Computed values

## ScNiPdSi3 (I4/mmm)
DFT-r2SCAN results
L*: 76
redness (a*): 0.00
CIE b*: 5
chroma (C*ab): 5

## orthorhombic intermetallic ScNiAl3 (Pnma)
DFT-r2SCAN results
L*: 76
redness (a*): 2
CIE b*: -3
chroma (C*ab): 4

## Zr5Pd4Zn (P4/mmm)
DFT-r2SCAN results
L*: 80
redness (a*): 1
CIE b*: 18
chroma (C*ab): 18

## monoclinic Y4CTe2S (P2/m)
DFT-r2SCAN results
L*: 62
redness (a*): 0.00
CIE b*: 5
chroma (C*ab): 5

## cubic intermetallic MgZrAu2 (Fm-3m)
DFT-r2SCAN results
L*: 73
redness (a*): 3
CIE b*: 12
chroma (C*ab): 12

## NiPt2Ag (R-3m)
DFT-r2SCAN results
L*: 83
redness (a*): 2
CIE b*: 4
chroma (C*ab): 5

## orthorhombic silver gallium sulfide (Ag2GaS3) (Imm2)
DFT-r2SCAN results
L*: 39
redness (a*): 3
CIE b*: -13
chroma (C*ab): 14

## Ta3Ga2 (P4/mbm)
DFT-r2SCAN results
L*: 75
redness (a*): 1
CIE b*: 2
chroma (C*ab): 2

## hexagonal zirconium gallium carbide (Zr2GaC) (P63/mmc)
DFT-r2SCAN results
L*: 74
redness (a*): 1
CIE b*: 0.00
chroma (C*ab): 1

## tetragonal Sc3GeN (P4/mbm)
DFT-r2SCAN results
L*: 66
redness (a*): 0.00
CIE b*: -2
chroma (C*ab): 2

## tetragonal intermetallic Fe2NiCu (P4mm)
DFT-r2SCAN results
L*: 82
redness (a*): 1
CIE b*: 6
chroma (C*ab): 6

## trigonal intermetallic LaScPd2Sn2 (P-3m1)
DFT-r2SCAN results
L*: 72
redness (a*): -4
CIE b*: -1
chroma (C*ab): 4

## monoclinic intermetallic Ba3Rh2Zn4 (C2/m)
DFT-r2SCAN results
L*: 79
redness (a*): 0.00
CIE b*: 0.00
chroma (C*ab): 0.00

## CaAlC (R-3m)
r2SCAN+rVV10 results
L*: 53
redness (a*): 4
CIE b*: -3
chroma (C*ab): 4

## tetragonal scandium nickel phosphide (ScNi4P2) (P42/mnm)
DFT-r2SCAN results
L*: 73
redness (a*): 6
CIE b*: 4
chroma (C*ab): 7

## monoclinic intermetallic BaAgAl (P21/c)
DFT-r2SCAN results
L*: 78
redness (a*): -3
CIE b*: 9
chroma (C*ab): 9

## tetragonal intermetallic Ti2TaCo (P4/mmm)
DFT-r2SCAN results
L*: 79
redness (a*): 3
CIE b*: 1
chroma (C*ab): 3

## tetragonal nickel iridium indium boride (NiIr2InB) (P4/mmm)
DFT-r2SCAN results
L*: 76
redness (a*): -3
CIE b*: 5
chroma (C*ab): 6

## orthorhombic molybdenum nickel phosphide (MoNiP) (Pnma)
DFT-r2SCAN results
L*: 76
redness (a*): 1
CIE b*: 0.00
chroma (C*ab): 1

## orthorhombic lanthanum platinum gallium silicide (La2Pt6GaSi) (Pmmn)
DFT-r2SCAN results
L*: 78
redness (a*): -1
CIE b*: 4
chroma (C*ab): 4

## rhombohedral intermetallic Sc3Pd2Zn7 (R-3m)
DFT-r2SCAN results
L*: 73
redness (a*): 8
CIE b*: 4
chroma (C*ab): 9

## Pd4Au3Ge (I4/mmm)
DFT-r2SCAN results
L*: 81
redness (a*): 0.00
CIE b*: 5
chroma (C*ab): 5

## monoclinic manganese rhodium sulfide (MnRhS4) (P21/c)
DFT-r2SCAN results
L*: 74
redness (a*): 3
CIE b*: 5
chroma (C*ab): 6

## orthorhombic magnesium platinum phosphide (MgPt2P) (Pnma)
DFT-r2SCAN results
L*: 70
redness (a*): 2
CIE b*: -2
chroma (C*ab): 3

## rhombohedral intermetallic LaNiIr2 (R-3m)
DFT-r2SCAN results
L*: 84
redness (a*): 1
CIE b*: 5
chroma (C*ab): 5

## hexagonal yttrium nickel zinc boride (YNi3ZnB) (P6/mmm)
DFT-r2SCAN results
L*: 78
redness (a*): 4
CIE b*: 13
chroma (C*ab): 14

## orthorhombic intermetallic Ba3Ag4In4 (Immm)
DFT-r2SCAN results
L*: 84
redness (a*): -1
CIE b*: 17
chroma (C*ab): 17

## tetragonal copper gold antimonide (CuAuSb) (P4/nmm)
DFT-r2SCAN results
L*: 86
redness (a*): 0.00
CIE b*: 2
chroma (C*ab): 2

## orthorhombic calcium lanthanum copper silicide (CaLaCuSi3) (Fmmm)
DFT-r2SCAN results
L*: 72
redness (a*): -3
CIE b*: -1
chroma (C*ab): 3

## SrRh6Sn6 (Immm)
DFT-r2SCAN results
L*: 75
redness (a*): 3
CIE b*: 3
chroma (C*ab): 4

## cubic intermetallic CaMgZnAl (F-43m)
DFT-r2SCAN results
L*: 88
redness (a*): -2
CIE b*: 12
chroma (C*ab): 12

## cubic barium lanthanum tin oxide (Ba4LaSn3O12) (Im-3m)
DFT-r2SCAN results
L*: 37
redness (a*): -1
CIE b*: -4
chroma (C*ab): 4